DFT results

Al5P2As3 in R3m (-0.5% biaxial strain in the (0001) plane) was studied in GFN1-xTB (tight binding), where its energy difference ΔE with respect to the unstrained lattice equals 0.489 meV atom⁻¹ and its avg. in-plane stress (+ = tension) equals -0.737 GPa.
monoclinic SnSiO4 in C2 (under uniaxial strain of +0.5% in the [010] direction) was studied in MACE-MPA-0 (machine-learned potential), where its energy difference ΔE with respect to the unstrained lattice equals 0.077 meV atom⁻¹ and its stress along the uniaxial loading direction (positive for tension) equals 0.272 GPa.
Within MACE-MPA-0 (machine-learned potential), orthorhombic SnGe in Imm2 (under uniaxial strain of -1% in the [010] direction) is found to have an energy difference ΔE with respect to the unstrained lattice of 0.429 meV atom⁻¹ and a stress along the uniaxial loading direction (positive for tension) of -0.479 GPa.
Within DFT-r2SCAN, hexagonal Ti6AlSiC4 in P-6m2 ((0001) biaxial strain, ε = +1%) is found to have an energy difference ΔE with respect to the unstrained lattice of 2.873 meV atom⁻¹ and an avg. in-plane stress (+ = tension) of 3.929 GPa.
Within MACE-MPA-0 (machine-learned potential), rhombohedral Pt3NiAl4 in R3 ((0001) biaxial strain, ε = +2.4%) is found to have an energy difference ΔE with respect to the unstrained lattice of 14.47 meV atom⁻¹ and an avg. in-plane stress (+ = tension) of 6.513 GPa.
Within PET-OMat-S (machine-learned potential), InGa3Sb4 in P3m1 (-1.5% biaxial strain in the (0001) plane) is found to have an energy difference ΔE with respect to the unstrained lattice of 4.186 meV atom⁻¹ and an avg. in-plane stress (+ = tension) of -1.436 GPa.
Within CHGNet 0.3.0 (machine-learned potential), orthorhombic tridymite (SiO2) in C2221 (under uniaxial strain of +4.5% in the [010] direction) is found to have an energy difference ΔE with respect to the unstrained lattice of 3.761 meV atom⁻¹ and a stress along the uniaxial loading direction (positive for tension) of 1.748 GPa.
orthorhombic AuO2 in Cmcm ((001) biaxial strain, ε = -1.5%) was studied in DFT (LDA) (remark: doubtful: it relaxed to a cell whose proportions differ from the given one's by over 8%), where its energy difference ΔE with respect to the unstrained lattice equals 4.961 meV atom⁻¹ and its avg. in-plane stress (+ = tension) equals -4.667 GPa.
Within GFN1-xTB (tight binding), In3GaN4 in Cm (+2.4% biaxial strain in the (100) plane) is found to have an energy difference ΔE with respect to the unstrained lattice of 8.330 meV atom⁻¹ and an avg. in-plane stress (+ = tension) of 3.345 GPa.
rutile VO2 (under uniaxial strain of -1.5% in the [001] direction) was studied in PET-OMat-S (machine-learned potential) (remark: doubtful: it relaxed to a cell whose proportions differ from the given one's by over 8%), where its energy difference ΔE with respect to the unstrained lattice equals 1.878 meV atom⁻¹ and its stress along the uniaxial loading direction (positive for tension) equals -3.659 GPa.
Within WC, cubic ZnS (under uniaxial strain of -1% in the [111] direction) is found to have an energy difference ΔE with respect to the unstrained lattice of 0.717 meV atom⁻¹ and a stress along the uniaxial loading direction (positive for tension) of -1.190 GPa.
orthorhombic HfTiSi2 in Pmc21 ((001) biaxial strain, ε = +0.75%) was studied in CHGNet 0.3.0 (machine-learned potential), where its energy difference ΔE with respect to the unstrained lattice equals 0.753 meV atom⁻¹ and its avg. in-plane stress (+ = tension) equals 0.905 GPa.